- ordered MoS0.25Se0.75Te in P1, Se_Te^{0} defect (site 1 of 4), 24-atom cell: r2SCAN+rVV10 average nearest-neighbor outward relaxation at the defect site -0.041 angstrom, maximum atomic displacement in the host lattice 0.046 angstrom
- IrTaSi(110) in Pnma, 8.1 Å film: GGA-PBEsol surface energy per unit area 3.05 J/m^2
- PtFe3(100) in I4/mmm, 9.1 Å film: GGA-PBEsol computed band-gap energy 0.00 eV
- Al4Mn3 in I4/mmm, Re_Mn defect (8-fold site), 1 in 15: GGA-PBEsol substitution energy 0.40 eV
- Mg2RaS3(010) in Immm, 7.8 Å film: GGA-PBEsol CBM depth below vacuum 2.73 eV
- TaTi2(10-11) in P6/mmm, 6.8 Å film: HSE06 (remark: doubtful: a label or description may not fit the structure that was computed) vacuum work function 4.56 eV
- Al3Ru2Mg(101) in P4/mmm, 11.7 Å film: SevenNet-l3i5 (machine-learned potential) surface energy per unit area 1.92 J/m^2
- InPtZr in F-43m: PET-OMat-S (machine-learned potential) bulk elastic modulus 115 GPa